DFT results

crystal & symmetry & system & theory & remark & result \\
\hline
H atom elimination from SiH$_3$ upon gas-phase electron capture to leave the SiH$_2$⁻ anion & - & - & PBE0-D3(BJ)//ωB97X-D3(BJ) & not checked against measurements & 0 K thermochemical threshold energy 1.79 eV \\
homogeneous gas-phase protolytic reaction between AlH(CH$_3$)$_2$ and CH$_3$OH producing AlH(CH$_3$O)(CH$_3$) and CH$_4$ & - & - & ωB97X-D3(BJ) & - & ΔS$_r$(T = 298 K, P = 1 bar) -28.3 J/(mol K); zero-point vibrational energy contribution to the heat of reaction 1.8 kJ mol⁻¹ \\
nickel monoaluminide & Pm-3m, No. 221 & freestanding 0.61-nm-thick (110)-oriented thin film, 3 atomic planes, ordered array of 8.6 N adatoms per nm² on the upper surface & r²SCAN & the adsorbed layer is unstable against desorbing as molecules & geometry-optimised interlayer separation (layers 1 and 2 from the top) 2.104 Å; geometry-optimised interlayer separation (layers 2 and 3 from the top) 2.018 Å \\
wurtzite AlN & P63mc & C on N's site & DD-RSH-CAM & this method missed its lab check & (3+/+) defect level above the top of the valence band 0.82 eV; (3+/+) defect level below the bottom of the conduction band 5.57 eV; (+/0) defect level above the top of the valence band 1.30 eV; donor ionization energy (+/0) 5.09 eV; acceptor ionization energy (0/−) 2.30 eV; (0/−) defect level below the bottom of the conduction band 4.10 eV \\